First-principles data

## CsFr$_3$H$_4$O$_4$ (space group #1)
DFT (PBEsol) results
atomic volume: 18.4 Å3/atom

## BiGeSc$_2$Te$_2$Y$_2$ (space group #10)
DFT (LDA) results
electronic density of states near the Fermi level (within about 0.4 eV): 0.379 states/eV per atom